## MoS2: monolayer MoS2 with 1 Mo and 2 S removed, structure 95bdba
PBEsol results
energy relative to the initial configuration: -0.09 eV

## Ru4LaB4 (P42/n, tetragonal), (110)-oriented surface, another cut
PBE results
surface energy σ: 2.11 J/m²

## OsRu2CeB2 (Cmmm, orthorhombic)
r²SCAN+rVV10 results
calculated density: 11.67 g/cm³
energy relative to competing phases: 6 meV/atom
cohesive energy E_c: 6.98 eV per atom
DOS(E_F): 0.64 per eV per atom

## GaRuLa (Pnma, orthorhombic)
r2SCAN results
cell volume per atom: 20.5 Å3/atom

## PtCaH4 (C2/c, monoclinic)
HSE06 results
theoretical bandgap energy: 2.72 eV

## AuSc (Pm-3m, cubic), (111)-oriented surface
r2SCAN results
E_vac − E_F: 3.24 eV

## HO-Si-CH2-Si-OCH3 dimer configuration (strain ε = −1%)
PBE results
E_strain + E_steric: 0.22 eV per dimer
ionization potential: 3.89 eV

## ordered Rb0.5Na0.5AlSn0.5Si0.5 (P4/nmm, tetragonal)
r2SCAN results
magnetic moment: 0.00 Bohr magnetons per atom